Computed values

Q: What does PBE0-D3(BJ) on r2SCAN+rVV10 geometries give for the reaction Si-O + NH3 → Si-NH2 + H-O of one molecule with one Si-O bond in amorphous Si2N2O (at one 1.61 Å bond picked as typical, with the attacked Si bonded to 3 O and 1 N, and the leaving O to 2 Si at an angle of 122° to the bond) (remark: barely checked against measurements; a learned potential made the glass; probably about 0.2 eV too low, to judge by coupled cluster on molecules; the attacked bond doesn't fully break)?
A: The E(TS) − E(free molecule) − E(empty glass) is 2.87 eV.

Q: What does r2SCAN-D4/SMD//B3LYP-D4 give for Si-C bond breaking by HF in the water-solvated Si(OH)F2-CH3 cluster model of a low-permittivity organosilicate (3 further explicit waters, etchant at 1 mol/L, an alternative to the lowest path found, associative path) (remark: this method missed its lab check)?
A: The Gibbs free energy of activation ΔG‡ at 25 °C for the greatest climb from the reactants or any previously reached minimum is 129.5 kJ mol⁻¹.